PET-OMat-S (machine-learned potential) run on TaPt [P4/nmm, tetragonal] finished: enthalpy of formation = -0.62 eV/atom
rVV10 run on TlIn3H4O4 [P1, triclinic] finished: enthalpy of formation = -0.68 eV/atom
PBEsol run on TlCuAgInCl6 [R3] finished: enthalpy of formation = -0.83 eV/atom
PBEsol run on BiTaO4 [C2/c, monoclinic] finished: enthalpy of formation = -2.26 eV/atom
RPA@r²SCAN run on RbIrS2 [R-3m] finished: enthalpy of formation = -0.51 eV/atom
MS-PBEl run on Mg4Sb2O [I4/mmm, tetragonal] finished: enthalpy of formation = -0.97 eV/atom
PBEsol run on antifluorite Mg2Ge finished: enthalpy of formation = -0.29 eV/atom; vs experimental value: formation enthalpy -115 kJ/mol
LAK run on ordered BeSnP1.5Sb0.5 [C2, monoclinic] (remark: doubtful: it includes the strain energy of another functional's geometry) finished: enthalpy of formation = -0.16 eV/atom
PET-MAD-S 1.6 (machine-learned potential) run on Ca3GeN3 [R-3, rhombohedral] finished: enthalpy of formation = -1.02 eV/atom
MACE-MPA-0 (machine-learned potential) run on Ag2HgSiOTe3 [Cm, monoclinic] finished: enthalpy of formation = -0.39 eV/atom
PET-OMAD-S (machine-learned potential) run on ZrNb3C4 [Pm-3m] finished: enthalpy of formation = -0.72 eV/atom
HSE06 run on ordered Sr0.5Ca0.5 [R-3m, rhombohedral] (remark: doubtful: it includes the strain energy of another functional's geometry) finished: enthalpy of formation = 0.03 eV/atom
PBEsol run on ordered Mg0.4Zn0.6S0.6Se0.4 [R3m, rhombohedral] finished: enthalpy of formation = -0.94 eV/atom
MS-PBEl run on RuIr2CuAl4 [P4mm, tetragonal] (remark: doubtful: it includes the strain energy of another functional's geometry) finished: enthalpy of formation = -0.78 eV/atom
AM05 run on ZrGa2 [P6/mmm, hexagonal] finished: enthalpy of formation = -0.56 eV/atom
SCAN run on Co2NiMgN [P4/mmm, tetragonal] (remark: doubtful: it includes the strain energy of another functional's geometry) finished: enthalpy of formation = -0.19 eV/atom
r2SCAN run on Sc2TiSnN [P4/mmm, tetragonal] (remark: doubtful: a missing or small moment may come from starting with too little spin, or none) finished: enthalpy of formation = -1.18 eV/atom
OFR2 run on TiPtCu2 [I4/mmm, tetragonal] finished: enthalpy of formation = -0.44 eV/atom
r2SCAN run on TaNb2RuN4 [Pmm2] finished: enthalpy of formation = -0.84 eV/atom
r2SCAN run on Ba2SbO6 [Fm-3m, cubic] finished: enthalpy of formation = -1.68 eV/atom
PET-OMAD-S (machine-learned potential) run on WSe3 [Im-3] finished: enthalpy of formation = -0.15 eV/atom
HSE06 run on SrMgAu2In2 [P-3m1, trigonal] finished: enthalpy of formation = -0.54 eV/atom
PBEsol run on SnY3C [Pm-3m] finished: enthalpy of formation = -0.73 eV/atom
HSE06 run on SrZn2CdGa [I4mm] (remark: doubtful: it includes the strain energy of another functional's geometry) finished: enthalpy of formation = -0.26 eV/atom
r²SCAN+SOC run on ordered HfIn0.5Ga0.5 [Amm2, orthorhombic] (remark: doubtful: it includes the strain energy of another functional's geometry) finished: enthalpy of formation = -0.33 eV/atom
r2SCAN run on Ti2V2GeSi [P4mm] finished: enthalpy of formation = -0.68 eV/atom
HSE06 run on PtRh2Cu [Cmmm, orthorhombic] finished: enthalpy of formation = 0.01 eV/atom
HSE06 run on SrMgPt2Al [I-4m2] finished: enthalpy of formation = -0.96 eV/atom
r2SCAN run on Sr4Ag2N [I4/mmm, tetragonal] finished: enthalpy of formation = -0.38 eV/atom
r2SCAN run on ZrNb2N3 [P4/nmm, tetragonal] finished: enthalpy of formation = -1.39 eV/atom
optB86b-vdW run on Y2Al [I4/mcm, tetragonal] (remark: doubtful: it includes the strain energy of another functional's geometry) finished: enthalpy of formation = -0.24 eV/atom
MS2 run on BaSrCuAg [F-43m, cubic] finished: enthalpy of formation = 0.01 eV/atom